crystal & case & functional & remark & result \\
\hline
amorphous InGaZnO_x (In/Ga/Zn molar ratio 1/3/6) & O vacancy holding one H (charge 0; as H on metal; the missing O was bonded to 2 Ga and 2 Zn; nearest metals Ga at 1.8 Å, Ga at 2.1 Å, Zn at 2.5 Å, Zn at 2.9 Å and Zn at 2.9 Å) & HSE06 on r²SCAN geometries & not checked against measurements; a learned potential made the glass; this form is never the stable one in HSE06 & standard deviation of the complete electron paramagnetic resonance line shape from hyperfine coupling to indium, gallium and hydrogen nuclei 77.2 mT; root-mean-square width of the entire electron spin resonance spectrum arising from indium, gallium and hydrogen hyperfine interactions (neglecting the nucleus that broadens it most) 51.1 mT; participation ratio (PR) of the spin density as a fraction of a roughly 150-atom cell 0.053 \\
gallium zinc oxide (amorphous, 1 Ga per 1 Zn) & O vacancy holding one H (charge 0; as H on metal; the missing O was bonded to 2 Ga and 2 Zn; nearest metals Zn at 1.8 Å, Ga at 2.1 Å, Zn at 2.6 Å, Ga at 2.8 Å and Zn at 3.1 Å) & LAK on r²SCAN geometries & not checked against measurements; a learned potential made the glass; it may ionize in a larger cell; this form is never the stable one in HSE06 & standard deviation of the complete electron paramagnetic resonance line shape from hyperfine coupling to indium, gallium and hydrogen nuclei 107.0 mT; root-mean-square width of the entire electron spin resonance spectrum arising from indium, gallium and hydrogen hyperfine interactions (neglecting the nucleus that broadens it most) 5.7 mT; participation ratio (PR) of the spin density as a fraction of a roughly 160-atom cell 0.040 \\
amorphous InGaZnO_x (In/Ga/Zn molar ratio 5/1/6) & O vacancy with one H 2.7 Å away (charge 0; as H on metal; the missing O was bonded to 1 In and 3 Zn; the metals nearest to the vacant site are Zn at 1.9 Å, Zn at 2.0 Å, In at 2.2 Å, Zn at 2.2 Å and Zn at 3.1 Å) & HSE06 on r²SCAN geometries & not checked against measurements; a learned potential made the glass; it may ionize in a larger cell; this form is never the stable one in HSE06 & standard deviation of the complete electron paramagnetic resonance line shape from hyperfine coupling to indium, gallium and hydrogen nuclei 40.7 mT; root-mean-square width of the entire electron spin resonance spectrum arising from indium, gallium and hydrogen hyperfine interactions (neglecting the nucleus that broadens it most) 31.0 mT; participation ratio (PR) of the spin density as a fraction of a roughly 160-atom cell 0.086 \\